First-principles data

With SevenNet-l3i5 (machine-learned potential), we obtain for cubic PbTiO<sub>3</sub> a lowest Γ-point phonon frequency excluding acoustic modes (imaginary reported as negative) of -187.6 cm⁻¹. With DFT (PBE), we obtain for wurtzite CdSe (space group P6<sub>3</sub>mc, No. 186) (strained +2.25% in shear between [11-20] and [1-100]) a lowest Γ-point phonon frequency excluding acoustic modes (imaginary reported as negative) of 33.79 cm⁻¹. With MACE-MPA-0 (machine-learned potential), we obtain for PbSnSe<sub>2</sub> (space group R-3m, No. 166) (lattice fixed to that of PbSnS<sub>2</sub>) a lowest Γ-point phonon frequency excluding acoustic modes (imaginary reported as negative) of 70.92 cm⁻¹. Calculations on TiNbC (space group P3m1, No. 156) with SevenNet-0 (machine-learned potential) yield a lowest Γ-point phonon frequency excluding acoustic modes (imaginary reported as negative) of 207.8 cm⁻¹. With AM05, we obtain for ScInN2 (space group R-3m) (+1.5% biaxial strain in the (0001) plane) a lowest Γ-point phonon frequency excluding acoustic modes (imaginary reported as negative) of 132.5 cm⁻¹. With PET-OMat-S (machine-learned potential), we obtain for PdNi<sub>2</sub> (space group Immm, No. 71) a lowest Γ-point phonon frequency excluding acoustic modes (imaginary reported as negative) of 145.2 cm⁻¹. With rigid-ion Morse (force field), we obtain for rutile SnO2 (space group P42/mnm) (+3% biaxial strain in the (001) plane) a lowest Γ-point phonon frequency excluding acoustic modes (imaginary reported as negative) of 165.1 cm⁻¹. Calculations on orthorhombic tridymite (SiO<sub>2</sub>) (space group C222<sub>1</sub>, No. 20) (uniaxially strained by +0.8% along [100]) with SevenNet-l3i5+D3(BJ) (machine-learned potential) yield a lowest Γ-point phonon frequency excluding acoustic modes (imaginary reported as negative) of 51.96 cm⁻¹. Calculations on Ta<sub>2</sub>RuN<sub>3</sub> (space group P-62m, No. 189) with MACE-MPA-0 (machine-learned potential) yield a lowest Γ-point phonon frequency excluding acoustic modes (imaginary reported as negative) of -42.91 cm⁻¹. With DFT (PBE), we obtain for Föppl-structure LiO a lowest Γ-point phonon frequency excluding acoustic modes (imaginary reported as negative) of 127.5 cm⁻¹, a mean clamped-ion dielectric constant of 3.161, a static refractive index n(0) averaged over directions of 1.778 and a refractive index difference n<sub>e</sub> − n<sub>o</sub> of 0.335. Calculations on SnZn4S3Se2 (space group R3m) with DFT (PBE) yield a lowest Γ-point phonon frequency excluding acoustic modes (imaginary reported as negative) of -25.96 cm⁻¹. Calculations on Hg<sub>2</sub>PI (space group P3m1, No. 156) with DFT-LDA yield a lowest Γ-point phonon frequency excluding acoustic modes (imaginary reported as negative) of 20.23 cm⁻¹. With PBE+D3(BJ), we obtain for WMoS<sub>4</sub> (space group P-3m1, No. 164) (biaxial ε<sub>∥</sub> = -0.5%, (0001) plane) a lowest Γ-point phonon frequency excluding acoustic modes (imaginary reported as negative) of 22.34 cm⁻¹, a mean clamped-ion dielectric constant of 12.15 and a static refractive index n(0) averaged over directions of 3.486. With rigid-ion Morse (force field), we obtain for Ba3GeO5 (space group I4/mcm) a lowest Γ-point phonon frequency excluding acoustic modes (imaginary reported as negative) of 66.01 cm⁻¹. With DFT (PBEsol), we obtain for TiNF (space group F-43m) (on the lattice of HfNF) (remark: doubtful) a lowest Γ-point phonon frequency excluding acoustic modes (imaginary reported as negative) of -141.6 cm⁻¹. Calculations on alpha-LiFeO2-type LiInO<sub>2</sub> (biaxial ε<sub>∥</sub> = -1.2%, (001) plane) with PET-MAD-S 1.6 (machine-learned potential) yield a lowest Γ-point phonon frequency excluding acoustic modes (imaginary reported as negative) of 129.3 cm⁻¹. Calculations on purple plague (AuAl<sub>2</sub>) (space group Fm-3m, No. 225) (uniaxially strained by -1.5% along [001]) with DFT (PBEsol) yield a lowest Γ-point phonon frequency excluding acoustic modes (imaginary reported as negative) of 228.7 cm⁻¹. With PET-OMAD-S (machine-learned potential), we obtain for NbP (space group P-6m2, No. 187) (biaxial ε<sub>∥</sub> = +0.5%, (0001) plane) a lowest Γ-point phonon frequency excluding acoustic modes (imaginary reported as negative) of 359.1 cm⁻¹. With PET-OMat-S (machine-learned potential), we obtain for Ga3AlAs4 (space group P-4m2) (+1% biaxial strain in the (001) plane) a lowest Γ-point phonon frequency excluding acoustic modes (imaginary reported as negative) of 65.86 cm⁻¹. Calculations on tausonite (SrTiO<sub>3</sub>) (uniaxially strained by +1% along [001]) with DFT (PBE) yield a lowest Γ-point phonon frequency excluding acoustic modes (imaginary reported as negative) of -173.2 cm⁻¹. Calculations on SnSiO4 (space group R-3m) with rigid-ion Morse (force field) yield a lowest Γ-point phonon frequency excluding acoustic modes (imaginary reported as negative) of 13.30 cm⁻¹. Calculations on FeS<sub>2</sub> (space group Pnnm, No. 58) (lattice fixed to that of FeSe<sub>2</sub>) with PET-OMat-S (machine-learned potential) yield a lowest Γ-point phonon frequency excluding acoustic modes (imaginary reported as negative) of 143.8 cm⁻¹. Calculations on TaNb<sub>3</sub>CB<sub>3</sub> (space group R3m, No. 160) with MACE-MPA-0 (machine-learned potential) yield a lowest Γ-point phonon frequency excluding acoustic modes (imaginary reported as negative) of 116.4 cm⁻¹. Calculations on Mg2CdZnO4 (space group P4/mmm) (+3% biaxial strain in the (001) plane) with DFT (PBEsol) yield a lowest Γ-point phonon frequency excluding acoustic modes (imaginary reported as negative) of -37.76 cm⁻¹. With PET-OMat-S (machine-learned potential), we obtain for TaW<sub>5</sub>N<sub>6</sub> (space group Pm, No. 6) a lowest Γ-point phonon frequency excluding acoustic modes (imaginary reported as negative) of 95.42 cm⁻¹. Calculations on SiSn (space group P6<sub>3</sub>mc, No. 186) with DFT-LDA yield a lowest Γ-point phonon frequency excluding acoustic modes (imaginary reported as negative) of 42.83 cm⁻¹. With DFT (PBE), we obtain for HfSi<sub>2</sub>C<sub>3</sub> (space group P6<sub>3</sub>mc, No. 186) a lowest Γ-point phonon frequency excluding acoustic modes (imaginary reported as negative) of -30.30 cm⁻¹. Calculations on WC-type NbN (biaxial ε<sub>∥</sub> = -0.8%, (10-10) plane) with PET-OMat-S (machine-learned potential) yield a lowest Γ-point phonon frequency excluding acoustic modes (imaginary reported as negative) of 526.7 cm⁻¹. With DFT (PBEsol), we obtain for Ge<sub>4</sub>TeSe<sub>3</sub> (space group R3m, No. 160) (under 4 GPa pressure) a lowest Γ-point phonon frequency excluding acoustic modes (imaginary reported as negative) of 38.22 cm⁻¹. Calculations on Cd4S2SeTe (space group Cm) with SevenNet-0 (machine-learned potential) yield a lowest Γ-point phonon frequency excluding acoustic modes (imaginary reported as negative) of 34.89 cm⁻¹. Calculations on ScYN<sub>2</sub> (space group P4/mmm, No. 123) with MACE-MPA-0 (machine-learned potential) yield a lowest Γ-point phonon frequency excluding acoustic modes (imaginary reported as negative) of -81.61 cm⁻¹. Calculations on CrW3N4 (space group R-3m) with MACE-MPA-0 (machine-learned potential) (remark: doubtful: it relaxed to a cell whose proportions differ from the given one's by over 8%) yield a lowest Γ-point phonon frequency excluding acoustic modes (imaginary reported as negative) of -154.4 cm⁻¹.